{"compound": "pristine W(110)", "system": "MoCl5 adsorbed on a full inhibitor layer of acetic acid (bound by AcOH → C2H3O2* + ½ H2; 7.4 per nm²), less one molecule per cell,, 1.48 nm² cell", "method": "optB88-vdW//r2SCAN+rVV10", "remark": "not checked against measurements; the adsorbed precursor is ionized, so this holds only at about one per cell", "non-dissociative adsorption energy (negative if bound) [eV]": -1.88}
{"compound": "methylated amorphous SiO2 as a model for SiOCH, with 2.8 Si–CH3 nm⁻² and 1.4 OH nm⁻²", "system": "tricarbonyl(trimethylenemethane)ruthenium adsorbed on a full inhibitor layer of (dimethylamino)dimethyl(octyl)silane (bound by SiMe2(nOct)(NMe2) + H* → SiC10H23* + C2H7N; 0.7 per nm²), 1.45 nm² cell", "method": "rev-vdW-DF2//r2SCAN+rVV10", "remark": "not checked against measurements; one patch of a glass that a learned potential made; the slab may have a lower form", "non-dissociative adsorption energy (negative if bound) [eV]": -0.49}
{"compound": "amorphous Si3N4 with 4.3 NH2 and 4.3 NH per 100 Å² of surface", "system": "bis(ethylcyclopentadienyl)ruthenium adsorbed on a full inhibitor layer of benzoic acid (bound by PhCOOH + NH2* → C7H5O2* + NH3; 4.3 per nm²), less one molecule per cell,, 1.16 nm² cell", "method": "ωB97M-V//r2SCAN+rVV10", "remark": "not checked against measurements; one patch of a glass that a learned potential made; the slab has a lower form", "non-dissociative adsorption energy (negative if bound) [eV]": -1.00}
{"compound": "pristine Ru(0001)", "system": "tetrakis(ethylmethylamido)hafnium adsorbed on a full inhibitor layer of bis(dimethylamino)dimethylsilane (bound by SiMe2(NMe2)2 → SiC6H17N2* + ½ H2; 1.9 per nm²), less one molecule per cell,, 1.57 nm² cell", "method": "optB88-vdW//r2SCAN+rVV10", "remark": "not checked against measurements", "non-dissociative adsorption energy (negative if bound) [eV]": -1.58}